HSE06 ΔSCF on r2SCAN+rVV10 geometries run on (101) surface of α-cristobalite SiO2 with a single-silanol density of 4.9 nm⁻², C atom (bonded to H, 2 C and La; one of 12 alike) of intact adsorbed La(iPrCp)3, surface concentration Γ = 0.61 nm⁻² (remark: its lab check passed, but had no case like this; less sure, as electrons probably drifted into a level that the hole pulls down) finished: carbon 1s ionisation energy referred to the adsorbate-free surface's vacuum level after calibration against a single measured line = 288.82 eV